DFT results

Task: estimate the HSE06 ΔSCF on r2SCAN geometries result for C on O's site next to Ti on Hf's site in monoclinic HfO2 [P21/c] (charge -2, on the O site with 4 Hf at 2.14 to 2.25 Å, atom: C with 1 Ti at 1.91 Å and 3 Hf at 2.17 to 2.21 Å, part of the defect) (remark: such values missed their lab check).
Answer: ΔEB(C 1s) relative to C_i (q = +4) -11.99 eV

Q: What does r2SCAN+rVV10 give for a single Bi adatom at a B step (with a triangular microfacet) of Cu(111) (remark: this method missed its lab check on metal adatoms)?
A: The adsorption energy at the step foot, relative to the free atom (negative = bound) is -3.764 eV.

Task: estimate the HSE06 result for the vacancy-fluorine pair (V_O–F_O) in C-type yttria (charge 0, spin 1/2, about C1 symmetry, nucleus: O with 4 Y at 2.21 to 2.29 Å, 4.4 Å from the atom with the most spin) (remark: the sign means little, as η is near 1).
Answer: ¹⁷O quadrupolar coupling constant CQ 1.08 MHz and asymmetry parameter η 0.93

Task: estimate the r2SCAN+rVV10//rev-vdW-DF2 result for the reaction Rh(CH2CHCH2)(CO)2* → Rh(CH2CCH2)(CO)2* + H* on Si-terminated MnP-type RhSi(011) (axes b < a < c) precovered with 7.6 CH3 per nm² (periodic surface cell of 1.58 square nanometres) (remark: the same calculation in rev-vdW-DF2 missed its lab check on clean surfaces' barriers; the layer rearranges into a higher form than its reference, and a lower one may exist; the barrier may be far too high, as the path may not begin at the reactant's lowest pose; the search may have missed a lower arrangement of the layer; the barrier may be too low, as DFT didn't follow the whole path).
Answer: transition-state energy relative to the adsorbed reactant 2.17 eV

Q: What does HSE06 ΔSCF on r2SCAN+rVV10 geometries give for a Si atom (in C5H16NSi2; bonded to N and 3 C) of reacted SiMe3(NHSiMe3) (split into C5H16NSi2 (on Al and N) and CH3 (on Al)) on bare AlN(10-10) (coverage 0.59 per nm²) (remark: its lab check passed, but had no case like this; other products may be lower)?
A: The Si 2p3/2 binding energy (referenced to the vacuum level of the adsorbate-free surface, calibrated to one measured line) is 106.16 eV.

Task: estimate the HSE06 on r2SCAN geometries result for an O atom (bonded to 1 Ga and 3 Zn; 2.99 Å from the defect) at an O vacancy (charge +2; the missing O was bonded to 1 Ga and 2 Zn; nearest metals Zn at 2.2 Å, Zn at 2.3 Å, Ga at 2.7 Å, Ga at 3.1 Å and Zn at 3.3 Å) in amorphous Ga-Zn oxide (Ga:Zn = 1:5) (remark: such values missed their lab check; a learned potential made the glass; includes a lasting rearrangement of the glass; the sign means little, as η is near 1).
Answer: nuclear quadrupole coupling constant C_Q of ¹⁷O 3.34 MHz

Task: estimate the LAK + Landauer transport result for Ru substituted for Si at the (131) twin boundary in TiSi₂ (C54 structure) (2.74 nm⁻² solute, setting a < b < c) (remark: the same calculation in r2SCAN missed its lab check on pure metals' clean boundaries; the solute changed the boundary's structure; may not be converged).
Answer: ΔRA relative to the clean boundary 0.090 fΩ m², areal resistance 2.00 fΩ m², mean electron reflection probability 55.7 % and areal Landauer conductance 0.2784 ×10¹⁵ S/m²

Q: What does HSE06 give for the magnesium-hafnium pair (Mg_Si–Hf_Si) in β-silicon nitride (net spin moment: 1 μB for charge +1, 0 μB for charge 0, metastable defect configuration for charge 0)?
A: The ΔQ (+1/0) is 1.20 amu^½ Å and the largest single-atom relaxation between charge states +1 and 0 is 0.13 angstrom.

Q: What does PBEsol on HSE06 geometries give for vanadium on the silicon site paired with boron on the silicon site in 4H-silicon carbide (4H polytype, charge -1, spin 1/2, on the hexagonal site of Si and the quasi-cubic site of Si, about C1 symmetry, nucleus: C with 3 Si at 1.87 to 1.88 Å and 1 V at 2.02 Å, 2.02 Å from the atom with the most spin)?
A: The ¹³C isotropic hyperfine parameter a_iso is -15.7 MHz, the dipolar part of the ¹³C hyperfine interaction, (A∥ − A_iso)/2 is 0.83 MHz and the net spin within the atom's Voronoi cell is 0.000 electrons.

Q: What does r2SCAN give for the copper-aluminum pair (Cu_Zn–Al_Zn) in zinc oxide (charge +1, Cs symmetry, local vibrational mode: the 7th highest of 7, in a phonon gap) (remark: its lab check passed, but had no case like this)?
A: The vibrational frequency in the harmonic approximation is 307 cm^-1.

Task: estimate the rev-vdW-DF2 result for a single Cl atom adsorbed on monolayer 1T-SnS₂ (remark: not checked against measurements).
Answer: adsorption energy relative to the free atom (negative = bound) -0.957 eV

Task: estimate the LDA result for polar orthorhombic (Pca21) ZrO₂ ((011) film, biaxial strain ε = +3%, lowest-lying unconstrained +P to −P path found, 32 f.u.) (remark: not checked against measurements; the path passes a structure below both polar states).
Answer: ferroelectric switching energy barrier 17.0 meV per formula unit

Task: estimate the PBEsol result for the band of the wag of AsH2 bonded to Ge (one mode per cell) at the reacting site after the step AsH3(g) → AsH2* + H* (at the two atoms of one dimer (bare Ge and bare Ge)) on clean Si(001)-2×1, with its top two layers of Ge (slab model with a cell area of 2.4 nm²) (remark: not checked against measurements; the product may have lower forms; rough, from few k-points).
Answer: per-cell infrared absorption intensity summed over x and y in the surface plane 120 km/mol

Task: estimate the ωB97M-V/SMD//B3LYP-D4 result for the aqueous cleavage of the Si-As bond of SiF3-AsH2 (a cluster model of arsenic-doped silicon) by F⁻ (3 further explicit waters, etchant at 1 mol/L, associative path) (remark: this method missed its lab check; no saddle was found, so a constrained structure stands in for it).
Answer: electronic energy of the Si–F bond-forming first transition state with respect to the separated reactants -23.0 kJ mol⁻¹

Task: estimate the r2SCAN result for interfacial Ru in the Cu(111)/Al₂O₃(0001) coincidence interface (alpha polymorph of Al₂O₃, O-terminated) (most energetically favourable site, 1 impurity atom per 0.72 nm², cell matching 13:4, misorientation 13.9°, strain on Al₂O₃ -4.2%/-4.2%) (remark: an idealized interface, with no sites tried inside the Al2O3; the host has moments that may be an artifact).
Answer: closest Ru-O separation at the solute atom 1.95 angstrom, closest Ru-Cu separation at the solute atom 2.41 angstrom, Q_Bader(Ru solute) 0.85 e, on-site moment of the Ru solute by Hirshfeld population analysis 0.44 Bohr magnetons and V_Voronoi of the Ru solute 10.8 Å3

Q: What does r2SCAN+rVV10//rev-vdW-DF2 give for N2O adsorbed on Ir(111) precovered with 1.9 (MeCp) per nm² (1.61 nm² cell) (remark: the same calculation in rev-vdW-DF2 missed its lab check on clean surfaces)?
A: The adsorption energy, with more negative values meaning stronger binding is -1.04 eV.

Q: What does PBEsol ΔSCF on r2SCAN+rVV10 geometries give for a Si atom (in C2H7Si; bonded to H and 2 C, and to N of the surface) of reacted SiHMe3 (split into C2H7Si (on N) and CH3 (on Ga)) on bare GaN(10-10) (coverage 1.01 per nm²) (remark: not checked against measurements; other products may be lower)?
A: The core-level Si 2p3/2 binding-energy shift (relative to Si bonded to H and 3 C in gaseous SiHMe3) is 0.03 eV.

Q: What does transition-state theory on r2SCAN+rVV10 give for the reaction O-Al(iBu)2* + NH3 → O-Al(iBu)(NH2)* + isobutane (co-reactant's ligand exchange; following O-H* + Al(iBu)3 → O-Al(iBu)2* + isobutane; the grafted Al is bonded to one O and one OH of the surface) on α-cristobalite SiO₂(101) with a single-silanol density of 4.9 nm⁻² (computational cell spanning 1.63 nm^2) (remark: this method missed its lab check on barriers; a barrierless path may exist)?
A: The log10 of the reaction rate per free site (s⁻¹) from the gas phase at 1 Torr and 300 °C is 4.8, the log10 of the reaction rate per free site (s⁻¹) from the gas phase at 1 Torr and 400 °C is 4.5, the common logarithm of the rate coefficient in s⁻¹ for reaction from the adsorbed state at T = 100 °C is 2.3, the common logarithm of the rate coefficient in s⁻¹ for reaction from the adsorbed state at T = 200 °C is 4.5, the common logarithm of the rate coefficient in s⁻¹ for reaction from the adsorbed state at T = 300 °C is 5.9 and the common logarithm of the rate coefficient in s⁻¹ for reaction from the adsorbed state at T = 400 °C is 6.9.

Task: estimate the harmonic transition-state theory on RPBE//rev-vdW-DF2 result for CH₃CH₂OH* → CH₃CH₂O* + H* on Ru(0001) at a DMPD precoverage of 1.3 nm⁻² (1.59 nm² cell, dmpd: 2,4-dimethylpentadienyl) (remark: the reactant is unbound in this method, so this means little).
Answer: log₁₀ of the forward rate constant kf (s⁻¹) at 200 °C 7.4, log₁₀ of the forward rate constant kf (s⁻¹) at 300 °C 8.4 and log₁₀ of the forward rate constant kf (s⁻¹) at 400 °C 9.1

Q: What does r2SCAN+rVV10 give for polar orthorhombic (Pca21) Hf0.5Zr0.5O2 with Sr on 6.25% of the cation sites and compensating vacancies on 3.12% of the O sites ((001) film at 0% biaxial strain, one quasi-random Hf15Zr15Sr2O62 cell, uniform polarization reversal with the polar and spacer layers swapping roles)?
A: The transition-state volume per cation is 34.10 Å3 and the theoretical energy gap (at the transition state) is 4.2 eV.

Q: What does r2SCAN-D4//ωB97X-D3(BJ) give for the reactant complex of the gas-phase protolysis Pt(MeCp)(CH3)2F + HF → Pt(MeCp)(CH3)F2 + CH4 (S = 0) (remark: not checked against measurements)?
A: The ΔH(298 K) relative to separated reactants is -70.6 kJ mol⁻¹.

Q: What does r2SCAN with a full core hole give for an O atom (of a hydroxyl; neighbours Zn at 2.08 Å (which has 4 O), Zn at 2.11 Å (4 O), In at 2.13 Å (5 O); H at 0.988 Å; 0.99 Å from the defect) at interstitial H (charge +1; as a hydroxyl; nearest metals Zn at 2.4 Å, Zn at 2.6 Å, Ga at 2.6 Å, In at 2.8 Å and Ga at 2.8 Å) in a-InGaZnO (In:Ga:Zn = 1:1:2) (1 eV smearing, energy calibration from the experimental ZnO peak position) (remark: such values missed their lab check; a learned potential made the glass)?
A: The photon energy at which the O K-edge absorption cross section first reaches 0.25 Mb is 533.31 eV, the O K-edge XAS centroid (528–548 eV) is 539.52 eV and the position of the only O K-edge absorption peak is 539.0 eV.

Task: estimate the rev-vdW-DF2 result for Si₂Cl₆* ⟶ SiCl₂SiCl₃* + Cl* on a 7.6 nm⁻² Si-precovered, Si-terminated IrSi(011) surface (b < a < c) (periodic surface cell of 1.57 square nanometres) (remark: this method missed its lab check on clean surfaces' barriers).
Answer: transition-state energy relative to the adsorbed reactant 0.18 eV and transition-state energy relative to the gas-phase reactant -0.40 eV

Task: estimate the r2SCAN result for an O atom (bonded to 1 In and 2 Ga at 1.86 to 2.13 Å) in amorphous In-Ga oxide (In:Ga = 1:2) (defect-free, quenched sample 4) (remark: such values missed their lab check; a learned potential made the glass; the sign means little, as η is near 1).
Answer: nuclear quadrupole coupling constant C_Q of ¹⁷O -3.57 MHz and electric field gradient asymmetry parameter 0.90

Q: What does LAK on r2SCAN geometries give for an O atom (neighbours Zn at 1.95 Å (which has 2 O), Zn at 1.98 Å (4 O), In at 2.10 Å (4 O), In at 2.39 Å (6 O); 3.16 Å from the defect) at an O vacancy holding one H (charge 0; as H on metal; the missing O was bonded to 1 In and 2 Zn; nearest metals Zn at 1.8 Å, Zn at 1.9 Å, In at 2.7 Å, Zn at 3.2 Å and Zn at 3.7 Å) in In-Zn-O in the amorphous phase (In:Zn at. ratio 1:1) (remark: not checked against measurements; a learned potential made the glass; this form is never the stable one in HSE06)?
A: The ¹⁷O Fermi contact term is -44.7 MHz, the smallest-magnitude ¹⁷O A-tensor principal component is -34.7 MHz, the oxygen-17 principal hyperfine parameter A of intermediate magnitude is -35.3 MHz and the principal ¹⁷O HFCC (largest in magnitude) is -64.0 MHz.

Task: estimate the ωB97M-V//ωB97X-D3(BJ) result for the gas-phase ligand exchange MoH2(EtCp)2 + Zn(C2H5)2 → MoH(C2H5)(EtCp)2 + ZnH(C2H5) (remark: not checked against measurements).
Answer: ΔH‡ (298 K, singlet path, vs. separated reactants) 186.8 kJ mol⁻¹

Task: estimate the LAK ΔSCF on r2SCAN geometries result for an added Si atom (bonded to 8 Mo at 2.47 to 3.05 Å; 0.4 Å into the electrode from the electrode's outer plane) at Si on Mo's site (0.4 Å into the electrode from the electrode's outer plane) in a stack of monoclinic HfO2(010) between Mo(110) electrodes with 5.6 more O per nm² (remark: atoms' shifts narrowly missed their lab check; one small model of the interface; includes a wider rearrangement of the stack).
Answer: Si 2p BE (vs. EF, calibrated to one measured line) 99.18 eV

Task: estimate the HSE06 on r2SCAN geometries result for a Ga atom (bonded to 4 O; 3.61 Å from the defect) at an O vacancy (charge 0; the missing O was bonded to 1 In and 2 Ga; nearest metals Ga at 1.5 Å, Ga at 1.8 Å, In at 2.9 Å, In at 2.9 Å and Zn at 3.2 Å) in amorphous In-Ga-Zn oxide (In:Ga:Zn = 1:2:1) (remark: such values missed their lab check; a learned potential made the glass).
Answer: gallium-71 quadrupolar coupling C_Q 16.8 MHz

Task: estimate the PBEsol result for the Σ5 (210)[001] symmetric tilt grain boundary in CsCl-type NiAl (loaded normal to the GB at 0 K, lateral dimensions fixed, 88-site bicrystal, minimum width 5.7 Å, GB spacing 14 Å, 450 eV cutoff, strain relative to the clean bicrystal length, tension positive) (remark: not fully relaxed).
Answer: axial stress at an applied strain of 15% 12.3 GPa, axial stress at an applied strain of 18% 13.0 GPa and axial stress at an applied strain of 21% 12.5 GPa

Q: What does PBEsol ΔSCF on r2SCAN geometries give for Be on Ga's site next to Ge on Ga's site in beta-Ga2O3 [C2/m] (charge 0, on the Ga site with 4 O at 1.84 to 1.87 Å, atom: Be with 4 O at 1.64 to 1.78 Å, part of the defect) (remark: such values missed their lab check, which had only other elements)?
A: The Be 1s core-level shift with respect to Be_Ga in the -1 charge state is 0.55 eV.

Task: estimate the B3LYP-D4/C-PCM result for the intermediate in the aqueous cleavage of the Si-O bond of Si(OSiH3)(OH)2-OSiH3 (a cluster model of SiO2) by HF2⁻ (no further explicit waters, etchant at 1 mol/L, associative path; at this point: adduct).
Answer: Si(central)–O(leaving) bond length 1.672 angstrom, new-bond length d(Si–F) 1.764 angstrom and bond angle between the newly attached and departing groups 90 deg

Task: estimate the harmonic transition-state theory on RPBE//rev-vdW-DF2 result for the forward step Co(Me-amd)* → Co* + Me-amd* over Co(0001) (Me-amd: N,N'-dimethylacetamidinate) (remark: the saddle has no imaginary mode on a rigid slab).
Answer: log₁₀ of the forward rate constant kf (s⁻¹) at 200 °C 11.2, log₁₀ of the forward rate constant kf (s⁻¹) at 300 °C 11.5, log₁₀ of the forward rate constant kf (s⁻¹) at 400 °C 11.7 and common logarithm of the rate constant of the back reaction in s⁻¹ per site, at 300 °C and unit coverages 11.0